Calculated properties

When the reaction MoO2Cl2 → MoO2Cl2* (between the inhibitors) at a full inhibitor layer of butylsilane (bound by SiH3(nBu) → SiC4H11* + ½ H2; 5.6 per nm²) on TiN(100) (clean surface) (simulation cell cross-section 1.78 nm²) is calculated with optB88-vdW//r²SCAN+rVV10 (remark: not checked against measurements; the reference layer relaxed to a lower form), the reaction energy to the adsorbed products, relative to the separated reactants is -3.43 eV.
When the reaction O-H* + MoF6 → O-MoF5* + HF (with that O pulled off the surface) on OH-covered m-HfO2(-111) (terminal hydroxyls: 2.3 nm⁻², bridging hydroxyls: 2.3 nm⁻²) (simulation cell cross-section 1.31 nm²) is calculated with rev-vdW-DF2//r²SCAN+rVV10 (remark: not checked against measurements), the energy of the separated products relative to the separated reactants is -2.23 eV.